- IrSr6O (P-31m): r2SCAN+SOC volume 40.3 Å³ per atom
- La2NiCu (Amm2): PET-OMat-S (machine-learned potential) volume 23.9 Å³ per atom